| formula | symmetry | system | method | result |
|---|---|---|---|---|
| Ag2F8SrZr | Pmmm | - | DFT-r2SCAN | electron mass (along b) 0.57 m_e; electron mass (along c) 0.70 m_e; electron mass (along a) 0.71 m_e |
| Au3FrS2 | P-3m1 | - | r²SCAN shifted to the HSE06 gap with spin–orbit coupling | refractive index at long wavelengths 2.44; electronic permittivity 5.97; refractive index at 589 nm 2.65; birefringence at long wavelengths 0.244; birefringence at 589 nm 0.357; onset of direct absorption at 1 per μm 2.60 eV |
| Cs2O7P2Rb2 | C2/m | - | DFT-r2SCAN | distance to the next valence band 0.00 eV |
| O2V | Imm2 | - | r²SCAN+U | electron mass (along a) 2.0 m_e; electron mass (along b) 8.3 m_e; electron mass (along c) 33 m_e |
| ScIrPdIn | F-43m | 193Ir Mössbauer spectrum | DFT-r2SCAN | isomer shift against Ir metal (Ir) 0.37 mm/s; quadrupole splitting (Ir) 0.00 mm/s |
| C15H13N3OS2 | P-1 | - | DFT-HSE06 | calculated least direct gap 4.12 eV; calculated band gap with spin-orbit coupling 4.07 eV |
| CrO7P2 | C2 | - | r²SCAN+U | mean Bader charge (Cr) 2.21 e; mean Bader charge (P) 3.90 e; mean Bader charge (O) -1.43 e |
| Ag6NbTaTe8 | P-4m2 | - | r²SCAN+rVV10 | elastic constant (C11) 36.5 GPa; elastic constant (C12) 19.5 GPa; elastic constant (C13) 12.5 GPa; elastic constant (C33) 43.8 GPa; elastic constant (C44) 8.5 GPa; elastic constant (C66) 15.6 GPa |
| α-NaFeO2 | R-3m | - | r²SCAN+U | gap slope with pressure -10.5 meV/GPa; calculated gap slope with log volume 1.32 eV; calculated least direct gap slope with log volume 1.04 eV; log moment slope with log volume 0.01; hydrostatic bulk modulus 126 GPa |
| GaIrTi | P-62m | - | DFT-r2SCAN | elastic constant (C11) 355 GPa; elastic constant (C12) 188 GPa; elastic constant (C13) 112 GPa; elastic constant (C33) 302 GPa; elastic constant (C44) 90.6 GPa |
| AsBiGaSr2 | P2_1/m | - | r²SCAN+rVV10 | interband ε2 (3 eV) 10; interband ε2 (5 eV) 7.9 |
| AlGa2Sc2 | P4/mbm | - | DFT-r2SCAN | unscreened plasma energy of free electrons 3.80 eV; least unscreened plasma energy over polarisations 3.67 eV; lowest plasmon 14.55 eV; plasmonic quality −ε1/ε2 at 633 nm 0.11; sunlight absorbed by an opaque piece 44 %; daylight through a 10 nm film 26 % |